When a C atom (bonded to 3 H and Pt; one of 3 alike) of intact adsorbed Pt(MeCp)Me3 on bare a-InGaZnO4 surface (coverage = 0.86/nm2) is calculated with PBEsol ΔSCF on r²SCAN+rVV10 geometries (remark: not checked against measurements; one small patch, and a learned potential made the glass), the core-level C 1s binding-energy shift (relative to C bonded to 3 H and Pt in gaseous Pt(MeCp)Me3) is 0.61 eV. We ran r2SCAN on Na_i in C-type scandia (ground-state configuration along the migration path) (remark: not checked against measurements) and found that its relaxation volume at charge +1, Fermi level at the top of the valence band is 7.2 Å³ and its defect relaxation volume in charge state +1 at EF = E_CBM is 8.6 Å³. When the surface reaction Al(CH3)3(a) → Al(CH3)2(a) + CH3(a) on Al-terminated θ-CuAl2(001) in the presence of preadsorbed Cu (21.9 atoms nm⁻²) (supercell area of 1.46 nm²) is calculated with RPBE//rev-vdW-DF2 (remark: the surface itself rearranges; the layer rearranges into a lower form than its reference; an adsorbed state may be short-lived; the layer has a lower arrangement that the search missed; the barrier may be too high, as the path starts above the reactants' lowest state; counts from the reactant's rearranged layer; the top may be too high, as its layer is in a higher form than the reactant's; the layer is metastable; the products may have a lower form, or attract), the reverse reaction barrier with respect to separately adsorbed products is 0.00 eV. We ran RPBE on a single Ir adatom on the Ir_0.75Mo_0.25 surface alloy on Ir(111) (alloyed in the top layer only) (remark: not checked against measurements; the added element's arrangement is assumed) and found that its ΔE_hop, easy direction is 0.826 eV. We ran r2SCAN on an O atom (of a hydroxyl; neighbours In at 2.15 Å (which has 6 O), In at 2.23 Å (5 O), In at 2.43 Å (5 O); H at 0.976 Å; 0.98 Å from the defect) at interstitial H (charge -1; as a hydroxyl; nearest metals In at 2.6 Å, In at 2.6 Å, Zn at 2.7 Å, In at 2.7 Å and Zn at 2.7 Å) in amorphous In-Zn oxide (In:Zn = 1:1) (remark: not checked against measurements; a learned potential made the glass; the structure isn't a minimum in HSE06; it may ionize in a larger cell; metals trap two of the electrons, and in HSE06 such forms are almost never as stable as charge +1; includes a lasting rearrangement of the glass; without the cell's charged background, about 0.2 eV higher per unit of positive charge; with the core hole its sign may differ) and found that its ΔEB(O 1s, initial state) with respect to the pristine-film O average is 1.04 eV and its initial-state O 1s core-level binding energy shift relative to the same atom in the defect-free structure is 0.72 eV. When the reaction O-H* + InCl3 → O-InCl2* + HCl (first ligand exchange) on hydroxylated rutile SnO2(110) with 4.7 terminal and 4.7 bridging OH groups per nm² (1.29 nm² supercell) is calculated with r²SCAN+rVV10 (remark: other bonds change too; sensitive to the slab's thickness), the transition-state interatomic distance of the H–Cl bond made in the reaction is 1.42 angstrom, the transition-state interatomic distance of the In–O bond made in the reaction is 2.13 angstrom, the TS bond length of the O–H bond that is cleaved is 1.41 angstrom, the TS bond length of the In–Cl bond that is cleaved is 2.74 angstrom and the lower bound on the imaginary frequency of the transition state is 222 cm⁻¹. We ran r²SCAN+rVV10 on an O atom (in ClH2OSi; bonded to H and Si; donating an H bond to O) of the adsorbed product of the step O-SiHCl2* + H2O → O-SiHCl(OH)* + HCl (earlier: SiHCl3 binds at O-H and loses Cl as HCl) on amorphous SiO2 with 4.1 OH per nm² (coverage 0.69 per nm²) (remark: one small patch, and a learned potential made the glass; the surface is metastable, as it has a lower form; the product may have lower forms) and found that its length of the O–H bond is 0.98 angstrom, its length of the O–Si bond is 1.61 angstrom, its H···O distance as donor D in D–H···O is 1.83 angstrom and its height relative to the topmost heavy atom of the surface before adsorption is 1.0 angstrom. When the Pt–Pt pair (neutral atoms, isolated) (lowest electronic state found, relative to the separated-atom limit) is calculated with scalar-relativistic PBE0 (remark: not checked against measurements), the energy relative to the separated atoms at R = 1 Å is 328.2 eV and the energy relative to the separated atoms at R = 1.1 Å is 202.6 eV. We ran PBEsol on MoPt2 [Immm, no. 71] (remark: not checked against measurements; the lattice has imaginary phonons at 295 K in one or more functionals) and found that its ρλ along the a axis at constant λ is 4.98 ×10⁻¹⁶ Ω m², its product of bulk resistivity and electron mean free path for current along b, with constant mean free path is 10.6 ×10⁻¹⁶ Ω m², its ρλ along the c axis at constant λ is 14.7 ×10⁻¹⁶ Ω m² and its orientation-averaged ρ₀λ figure of merit in the constant-mean-free-path approximation is 8.26 ×10⁻¹⁶ Ω m². We ran r2SCAN on an O atom (bonded to 4 Ga; 2.48 Å from the defect) at an O vacancy holding one H (charge -1; as H on metal; the missing O was bonded to 3 Ga; nearest metals Ga at 1.7 Å, Ga at 1.9 Å, Ga at 2.2 Å, Ga at 2.7 Å and Ga at 3.2 Å) in Ga2O3 in the amorphous phase (remark: not checked against measurements; a learned potential made the glass; metals trap two of the electrons, and in HSE06 such forms are almost never as stable as charge +1; without the cell's charged background, about 0.2 eV higher per unit of positive charge; with the core hole its sign may differ) and found that its ΔEB(O 1s, initial state) with respect to the pristine-film O average is -0.29 eV and its initial-state O 1s core-level binding energy shift relative to the same atom in the defect-free structure is -0.14 eV. When the aqueous cleavage of the Ge-O bond of Ge(OH)3-OSiH3 (a cluster model of SiGe's oxide) by F⁻ (3 further explicit waters, etchant at 1 mol/L, associative path) is calculated with ωB97M-V/SMD//B3LYP-D4 (remark: this method missed its lab check), the ΔG‡ at 25 °C (maximum rise in G from the reactants or any prior minimum) is 54.3 kJ mol⁻¹, the decadic logarithm of the Eyring–Polanyi rate per bond in s⁻¹ at 25 °C with etchant at 1 mol dm⁻³ is 3.3 and the log k2 (Eyring, per bond, k2 in M⁻¹ s⁻¹, 25 °C, infinite dilution) is 3.3. We ran r²SCAN ΔSCF on r²SCAN+rVV10 geometries on a C atom (bonded to 2 H, C and Al; one of 2 alike) of intact adsorbed AlEt3 on uncovered (111) face of CoSi2 with a terminal silicon–cobalt–silicon trilayer (coverage = 0.91/nm2) (remark: its lab check passed, but had no case like this; at best metastable, as a reacted form is lower) and found that its BE(C 1s) relative to the Fermi edge with single-line experimental calibration is 282.78 eV. When an N atom (bonded to H and 2 C; donating an H bond to O) of intact adsorbed pyrrole on hydroxylated (-111) face of monoclinic-phase HfO2 bearing 2.3 terminal and 2.3 bridging OH groups per square nanometer (coverage = 0.76/nm2) is calculated with HSE06 ΔSCF on r²SCAN+rVV10 geometries (remark: its lab check passed, but had no case like this), the binding energy Eb of the nitrogen 1s level with respect to the vacuum level of the surface without adsorbates (calibrated to one measured line) is 405.17 eV. We ran ωB97M-V/SMD//B3LYP-D4 on the aqueous cleavage of the Ti-N bond of TiF3-NH2 (a cluster model of the oxidised surface of a nitride of Ti) by F⁻ (3 further explicit waters, etchant at 1 mol/L, a path on which the metal first binds the new group) (remark: this method missed its lab check; the change with temperature is unreliable; the metal has fewer neighbors than in many solids, so may react far more easily than its film; the metal may hold too few waters; ωB97M-V's barriers on metals are below measured ones) and found that its ΔG‡ at 80 °C (maximum rise in G from the reactants or any prior minimum) is 40.9 kJ mol⁻¹ and its decadic logarithm of the Eyring–Polanyi rate per bond in s⁻¹ at 80 °C with etchant at 1 mol dm⁻³ is 6.8. We ran transition-state theory on rev-vdW-DF2//r²SCAN+rVV10 on the reaction HfCl4 → HfCl3* + Cl* at a full inhibitor layer of pyridine (bound by pyridine → pyridine*; 2.5 per nm²) on bare ruthenium(0001) (supercell area 1.57 nm², p_gas = 10 Pa) (remark: not checked against measurements; the inhibitors move aside, over an unknown barrier; with estimated vibrations) and found that its Arrhenius activation energy of the reaction from the adsorbed state at 250 °C is 0.33 eV, its log10 of the first-order rate constant for reaction of the adsorbed species, in s⁻¹, at 250 °C is 10.0, its log10 of the backward rate constant (s⁻¹) at 250 °C is 3.3 and its log10 of the site-normalised forward rate (s⁻¹) at 250 °C, reverse step neglected is 4.1. We ran HSE06 on the B_Si-H_i complex in sinoite (disilicon dinitride oxide) (energetically preferred configuration in each charge state) (remark: not checked against measurements) and found that its charge-state transition level (0/+1) referenced to the VBM is 0.12 eV, its shift per unit pressure of the (+1/0) defect level measured from the valence band edge, ET − EV is 57 meV/GPa and its rate of change with pressure of EC − ET for the (+1/0) level is 1 meV/GPa.